We ran r²SCAN on hexagonal GeNb$_3$S$_6$ [P6$_3$/mcm] and found that its density is 4.56 g/cm³, its energy above competing phases is -15 meV/atom, its cohesive energy is 5.21 eV/atom and its states at Fermi level is 0.29 per eV per atom. Measurements on GeNb3S6 (2H-NbS2 superstructure, hexagonal) find a density of 4.64 g/cm³ (calculated from lattice parameters, X-ray).

We ran r²SCAN on cubic Co$_2$Fe$_5$Si [Fm$\bar{3}$m] and found that its density is 7.80 g/cm³, its energy above competing phases is 35 meV/atom, its cohesive energy is 4.88 eV/atom and its states at Fermi level is 0.34 per eV per atom.

When tetragonal Fe$_2$BiAgO$_5$ [P4/mmm] is calculated with r2SCAN+rVV10, the density is 7.50 g/cm³ and the cohesive energy is 4.59 eV/atom.

When trigonal CuLiGe$_3$Te$_4$ [P3m1] is calculated with r2SCAN+D4, the density is 5.36 g/cm³.